With PBEsol, we obtain for AgTeF6 in Fm-3m a ν_VRH of 0.385.
Calculations on Zr3Pd in Pm-3n with PBEsol yield a ν_VRH of 0.392, a polycrystalline longitudinal sound velocity of 4.540 km/s, a shear sound speed (polycrystalline) of 1.917 km/s and an elastic-constant Debye temperature T_D of 238.7 K.
With PBEsol, we obtain for Ca4Ga6O13 in I-43m a ν_VRH of 0.370, a polycrystalline longitudinal sound velocity of 5.947 km/s, a shear sound speed (polycrystalline) of 2.701 km/s and an elastic-constant Debye temperature T_D of 362.0 K.
With PBEsol, we obtain for SrZrAu2Zn2 in P-3m1 a ν_VRH of 0.344, a polycrystalline longitudinal sound velocity of 3.430 km/s, a shear sound speed (polycrystalline) of 1.671 km/s and an elastic-constant Debye temperature T_D of 202.7 K.
With PBEsol, we obtain for Mo2SiGe in Pmmm a ν_VRH of 0.352, a polycrystalline longitudinal sound velocity of 5.916 km/s, a shear sound speed (polycrystalline) of 2.824 km/s and an elastic-constant Debye temperature T_D of 386.3 K.
With PBEsol, we obtain for Sc4TiVPd6 in C2/m a ν_VRH of 0.398, a polycrystalline longitudinal sound velocity of 4.701 km/s, a shear sound speed (polycrystalline) of 1.933 km/s and an elastic-constant Debye temperature T_D of 255.3 K.
With PBEsol, we obtain for AlVO4 in F-43m a ν_VRH of 0.395, a polycrystalline longitudinal sound velocity of 8.370 km/s, a shear sound speed (polycrystalline) of 3.494 km/s and an elastic-constant Debye temperature T_D of 425.8 K.
With HSE06, we obtain for ZrNbAl4 in F-43m a ν_VRH of 0.205, a polycrystalline longitudinal sound velocity of 7.421 km/s, a shear sound speed (polycrystalline) of 4.518 km/s and an elastic-constant Debye temperature T_D of 583.1 K.
With r2SCAN, we obtain for TiPdSi in F-43m a ν_VRH of 0.323, a polycrystalline longitudinal sound velocity of 6.330 km/s, a shear sound speed (polycrystalline) of 3.236 km/s and an elastic-constant Debye temperature T_D of 422.6 K.
Calculations on half-Heusler TaIrGe with PBEsol yield a ν_VRH of 0.334, a polycrystalline longitudinal sound velocity of 4.822 km/s, a shear sound speed (polycrystalline) of 2.410 km/s, an elastic-constant Debye temperature T_D of 309.3 K and an orientationally averaged effective hole mass (harmonic average) of 0.649 m0.
Calculations on CsBaIrH6 in F-43m with PBEsol yield a ν_VRH of 0.366, a polycrystalline longitudinal sound velocity of 2.790 km/s, a shear sound speed (polycrystalline) of 1.284 km/s and an elastic-constant Debye temperature T_D of 172.0 K.
With PBEsol, we obtain for W2NiPt in Pmmm a ν_VRH of 0.338, a polycrystalline longitudinal sound velocity of 4.954 km/s, a shear sound speed (polycrystalline) of 2.449 km/s and an elastic-constant Debye temperature T_D of 338.8 K.
With BEEF-vdW, we obtain for KRbSe in F-43m a ν_VRH of 0.288, a polycrystalline longitudinal sound velocity of 2.997 km/s, a shear sound speed (polycrystalline) of 1.635 km/s and an elastic-constant Debye temperature T_D of 154.9 K.
With PBEsol, we obtain for Cd4In6O12Te in I-43m a ν_VRH of 0.402, a polycrystalline longitudinal sound velocity of 4.270 km/s, a shear sound speed (polycrystalline) of 1.727 km/s and an elastic-constant Debye temperature T_D of 214.7 K.
Calculations on TaMoW2 in Fm-3m with HSE06 yield a ν_VRH of 0.311, a polycrystalline longitudinal sound velocity of 5.220 km/s, a shear sound speed (polycrystalline) of 2.733 km/s and an elastic-constant Debye temperature T_D of 360.0 K.
Calculations on cubic PbF2 with PET-OMAD-S (machine-learned potential) yield a ν_VRH of 0.371, a polycrystalline longitudinal sound velocity of 3.425 km/s, a shear sound speed (polycrystalline) of 1.551 km/s and an elastic-constant Debye temperature T_D of 202.1 K. In experiments on it, the Poisson's ratio is 0.33 (β), the longitudinal speed of sound is 3.407 km/s (fluorite, single crystal, 298 K, Hill average of single-crystal constants, resonance), the transverse speed of sound is 1.72 km/s (fluorite, polycrystal) and the Debye temperature is 225 K (cubic, single crystal).